carbon (space group #227), S–S complex (S_C–S_C), trigonal C_3v center, charge q = +2 by r2SCAN → ⟨d(S–C)⟩ (3 neighbors, defect S with the smaller minimum S–C distance) 1.655 Å, mean bond length d_S–C over 3 bonds of the defect S whose shortest bond to C is the longer of the two 1.671 Å, total magnetic moment (spin contribution) 0 Bohr magnetons